DFT results

amorphous multicomponent oxide with In, Ga and Zn cations in a mole ratio of 2:1:3, H atom (of a hydroxyl; nearest O at 0.979 and 1.95 Å; its O has Zn at 2.01 Å (which has 4 O), Zn at 2.02 Å (4 O), Zn at 2.04 Å (4 O)) at interstitial H (charge +1; as a hydroxyl; nearest metals Zn at 2.5 Å, Zn at 2.5 Å, In at 2.7 Å, Zn at 2.7 Å and In at 3.0 Å) by HSE06 on r2SCAN geometries (remark: such values missed their lab check, which had only other elements; a learned potential made the glass) -> nuclear quadrupole coupling constant C_Q of ²H 0.253 MHz, EFG asymmetry parameter η 0.02
the aqueous oxidation of the Si-Si bond of Si(OH)3-SiH3 (a cluster model of silicon) by peracetic acid with HF, 3 further explicit waters, etchant at 1 mol/L, its parts already together, multistep oxidation by ωB97M-V/SMD//B3LYP-D4 (remark: this method missed its lab check) -> largest free energy barrier at 25 °C measured from the reactants or any preceding minimum 81.6 kJ mol⁻¹, lg(k/s⁻¹) per bond from Eyring theory at 25 °C and c(preassociated etchant) = 1 mol/L -1.5
wurtzite AlN [P63mc], vacancy of Al next to a vacancy of N, charge -1, spin 1/2, about Cs symmetry, nucleus: Al with 3 N at 1.82 to 1.84 Å, 3.37 Å from the atom with the most spin by HSE06 (remark: the isotropic part lacks core polarization) -> principal ²⁷Al hyperfine coupling of smallest magnitude 15.5 MHz, intermediate-magnitude principal component of A(²⁷Al) 15.7 MHz, aluminum-27 A-tensor principal value with the largest magnitude 46.3 MHz
wurtzite AlN doped with 16.7% B on the cation sites, fully relaxed Al40B8N48 supercell, one special quasi-random structure by r²SCAN -> longitudinal wave velocity along the c axis at constant electric displacement 11.19 km s⁻¹